Calculated properties

SiCl3I adsorbed at the (011) face of PtSi with Si termination (axis convention b < a < c) / rev-vdW-DF2 / r_max(Cl–Si), adsorbate-internal bonds: 2.05 Å / Si–I bond length in the adsorbate: 2.44 Å
a free-standing (112) film of 8 cation layers cut from tetragonal (P42/nmc) Hf0.5Zr0.5O2, indexed on a 3.6 × 3.6 × 5.2 Å cell, Hf and Zr in alternate planes, with 1 × (O replaced by NH) on each face per 37 Å² cell / LDA on r2SCAN+rVV10 geometries (remark: not checked against measurements; it may have no barrier to the lower form; sensitive to the arrangement of H; only metastable) / absolute vacuum-level difference between the two surfaces: 0.57 eV
amorphous In-Ga-Zn-O (In:Ga:Zn = 2:2:1), In atom (neighbours O at 2.11, 2.16, 2.16, 2.17, 2.28 and 2.39 Å; nearest metal Ga at 3.06 Å; 2.95 Å from the defect) at interstitial H (charge 0; as H on metal; nearest metals Zn at 1.7 Å, Ga at 1.9 Å, In at 2.9 Å, Ga at 3.1 Å and In at 3.1 Å) / DFT (r2SCAN) (remark: a learned potential made the glass; the structure isn't a minimum in HSE06; this form is never the stable one in HSE06) / site-projected s spin magnetisation (PAW sphere): -0.001 electrons / p-projected spin density integrated over the atomic PAW sphere: -0.001 electrons / l = 2 spin population in the atom's PAW augmentation sphere: 0.000 electrons
the aqueous equilibrium [Ni(NH3)4(H2O)2]²⁺ + NH3 ⇌ [Ni(NH3)5(H2O)]²⁺ + H2O / ωB97M-V/SMD//B3LYP-D4 with 12 explicit outer waters (remark: this method missed its lab check; the method's mean absolute error on like measurements is 1.8 log units) / binding constant expressed as log10 K at 25 °C: 3.8 / standard Gibbs energy of reaction (ΔrG°) at 25 °C: -21.6 kJ mol⁻¹